Calculated properties

Q: What does r2SCAN on HSE06 geometries give for Rh at an interstitial site (Rh_i) in monoclinic HfO2 (charge 0, spin 1/2, about C1 symmetry, nucleus: O with 3 Hf at 2.10 to 2.14 Å and 1 Rh at 2.22 Å, 2.22 Å from the atom with the most spin) (remark: this charge is never the stable one; the sign means little, as η is near 1)?
A: The quadrupole coupling eQVzz/h of ¹⁷O is 2.38 MHz.

Q: What does r2SCAN on HSE06 geometries give for F on O's site next to N on O's site in theta-Al2O3 (C2/m) (charge -1, spin 1/2, on the O site with 3 Al at a mean 1.83 Å and the O site with 4 Al at a mean 1.93 Å, about C1 symmetry, nucleus: O with 3 Al at 1.78 to 1.88 Å, 3.4 Å from the atom with the most spin) (remark: this charge is never the stable one)?
A: The quadrupole coupling eQVzz/h of ¹⁷O is 3.02 MHz and the net spin on the atom (in its Voronoi cell) is 0.061 electrons.

Q: What does r2SCAN on HSE06 geometries give for a Ni atom occupying a Zr lattice site (Ni_Zr) in monoclinic ZrO2 (charge +2, spin 1, about C1 symmetry, nucleus: O with 1 Ni at 2.00 Å and 3 Zr at 2.19 to 2.66 Å, 2.93 Å from the atom with the most spin) (remark: a lower, rearranged state exists)?
A: The quadrupole coupling eQVzz/h of ¹⁷O is -5.24 MHz and the net spin on the atom (in its Voronoi cell) is 0.098 electrons.